Calculated properties

PBEsol run on GeSi2 [P-3m1], +1.2% biaxial strain in the (0001) plane finished: volume = 21 Å³ per atom
PBEsol run on Sc5Ge3 [P63/mcm], +1.5% biaxial strain in the (0001) plane finished: volume = 20 Å³ per atom
rev-vdW-DF2 run on NbSn2Se6 [C2/m], at 0.5 GPa finished: volume = 25 Å³ per atom
r2SCAN run on MgGaAlS3Se [Cc] finished: volume = 23 Å³ per atom